First-principles data

* TaWMo2 (110) surface [Fm-3m, #225], thickness t = 6.7 Å: DFT-PBEsol ⟨dNN⟩ 2.684 Å, film thickness (nucleus to nucleus) 4.454 Å, minimum interatomic distance 2.647 Å